Calculated properties

At the r2SCAN level, IrNi (space group Pnma) shows a plasma frequency of 4.16 eV, a rms Fermi velocity of 2.64 ×10⁵ m/s, a resistivity times mean free path of 8.48 ×10⁻¹⁶ Ω m², a lowest plasma frequency of 3.11 eV, a highest plasma frequency of 4.85 eV and a resistivity times mean free path along best axis of 6.53 ×10⁻¹⁶ Ω m². At the r2SCAN level, AlPt₉Ti₂ (space group P4/mmm) shows a plasma frequency of 2.92 eV, a rms Fermi velocity of 3.72 ×10⁵ m/s, a resistivity times mean free path of 23.8 ×10⁻¹⁶ Ω m², a lowest plasma frequency of 2.83 eV, a highest plasma frequency of 2.96 eV and a resistivity times mean free path along best axis of 23.5 ×10⁻¹⁶ Ω m². According to r2SCAN, TiSbS2 (space group C2/c) has a plasma frequency of 4.64 eV, a rms Fermi velocity of 5.79 ×10⁵ m/s, a resistivity times mean free path of 14.6 ×10⁻¹⁶ Ω m², a lowest plasma frequency of 3.80 eV, a highest plasma frequency of 5.05 eV and a resistivity times mean free path along best axis of 12.7 ×10⁻¹⁶ Ω m². According to r2SCAN, V6FeSi (space group Pm-3) has a plasma frequency of 2.66 eV, a rms Fermi velocity of 2.00 ×10⁵ m/s and a resistivity times mean free path of 15.3 ×10⁻¹⁶ Ω m².